Computed values

Crystal  Symmetry  Method  ΔH_f [eV atom⁻¹]
SnPtNb₆  Pm-3  HSE06  -0.3